First-principles data

- NiSi(010) (bare, space group Pnma, shortest axis b), reaction [C5H14NSi]* + HfCl4 → Cl* + [C5H14NSi]HfCl3* at a full inhibitor layer of (dimethylamino)trimethylsilane (bound by SiMe3(NMe2) → SiC5H14N* + ½ H2; 0.9 per nm²), supercell area of 1.13 nm²: rev-vdW-DF2//r2SCAN+rVV10 (remark: not checked against measurements; the slab has a lower form) transition-state energy (relative to the separated reactants) 0.89 eV, activation barrier (from the adsorbed state) 2.29 eV, reaction energy (from the separated reactants to the adsorbed products) 0.35 eV
- amorphous oxide with a metal composition of In:Ga:Zn = 1:3:2, O atom (bonded to 1 In, 2 Ga and 1 Zn; to 2 Ga and 1 Zn without the defect; 3.25 Å from the defect) at an O vacancy holding two H (charge 0; as two H on metals; the missing O was bonded to 2 In, 1 Ga and 1 Zn; nearest metals In at 1.6 Å, Ga at 1.8 Å, Zn at 2.7 Å, In at 3.3 Å and Ga at 3.8 Å): LAK on r2SCAN geometries (remark: such values missed their lab check; a learned potential made the glass; the structure isn't a minimum in HSE06; includes a lasting rearrangement of the glass) quadrupole coupling C_Q of ¹⁷O 3.03 MHz
- In$_2$O$_3$ (bixbyite), (111) surface, no adsorbates, reaction In* + 3 iPrOH(g) → In vacancy holding 3 H + In(OiPr)3(g) at a top In atom (originally bonded to 5 O), cell area 1.78 nm²: ωB97M-V//r2SCAN+rVV10 (remark: r2SCAN+rVV10 missed its lab check on which materials etch) overall reaction energy per atom removed 1.42 eV
- low-density non-crystalline InGaZnO$_4$ (mass density 5.24 g/cm³), In atom (bonded to 5 O; to 6 O without the defect; 3.16 Å from the defect) at interstitial H (charge +1; as a hydroxyl; nearest metals Ga at 2.4 Å, Zn at 2.5 Å, In at 2.9 Å, Zn at 2.9 Å and Zn at 3.0 Å): r²SCAN (remark: not checked against measurements; a learned potential made the glass; includes a lasting rearrangement of the glass; without the cell's charged background, about 0.2 eV higher per unit of positive charge; with the core hole its sign may differ) initial-state In 1s binding-energy shift (relative to its element's mean in the defect-free film) 0.12 eV, initial-state In 1s binding-energy shift (relative to the same atom without the defect) -0.02 eV
- tantalum(V) chloride (TaCl$_5$) (#12): r2SCAN+rVV10//rev-vdW-DF2 (remark: not checked against measurements; has imaginary modes) harmonic free energy of formation at 200 °C (from solid Ta and Cl2 gas at 1 bar) -1.327 eV/atom, harmonic free energy of formation at 300 °C (from solid Ta and Cl2 gas at 1 bar) -1.264 eV/atom, harmonic free energy of formation at 400 °C (from solid Ta and Cl2 gas at 1 bar) -1.203 eV/atom
- indium gallium oxide (amorphous, 1 In per 2 Ga), Ga atom (bonded to 4 O; 3.31 Å from the defect) at an O vacancy holding one H (charge -1; as H on metal; the missing O was bonded to 4 Ga; nearest metals Ga at 1.7 Å, Ga at 2.0 Å, Ga at 2.2 Å, Ga at 2.2 Å and Ga at 3.3 Å): r²SCAN (remark: such values missed their lab check; a learned potential made the glass; it may ionize in a larger cell; metals trap two of the electrons, and in HSE06 such forms are almost never as stable as charge +1) quadrupole coupling C_Q of ⁷¹Ga 6.9 MHz, field-gradient asymmetry η 0.76
- tantalum(III) nitride (TaN) (#189), O bound to the Ta vacancy, minimum-energy site among the crystallographically distinct Ta positions: RPBE on rescaled r2SCAN geometries (remark: not checked against measurements) log10 of the vacancies per host atom needed to trap half of the O (100 °C) -5.1, log10 of the vacancies per host atom needed to trap half of the O (400 °C) -3.2, log10 of the vacancies per host atom needed to trap half of the O (800 °C) -2.4
- β-trisilicon tetranitride (#176), C interstitial, spin magnetic moments of 1 and 0 μB in charge states -1 and -2, respectively, metastable in charge state -2: r²SCAN (remark: such values missed their lab check) relaxation energy (charge -1, from the geometry of charge -2) 1.65 eV, relaxation energy (charge -2, from the geometry of charge -1) 0.90 eV